Simulation summary

r2SCAN run on amorphous InGaZnO4, In atom (with a share of the trapped electrons; neighbours O at 2.13, 2.16, 2.16 and 2.37 Å; nearest metal Zn at 2.58 Å; 4.56 Å from the defect) at interstitial H (charge -1; as a hydroxyl; nearest metals Ga at 2.5 Å, Ga at 2.5 Å, Zn at 2.6 Å, Zn at 3.0 Å and In at 3.3 Å) (remark: such values missed their lab check, which had only other elements; a learned potential made the glass; it may ionize in a larger cell; metals trap two of the electrons, and in HSE06 such forms are almost never as stable as charge +1; includes a lasting rearrangement of the glass) finished: QCC C_Q for In-115 = -242 MHz, η (EFG) = 0.83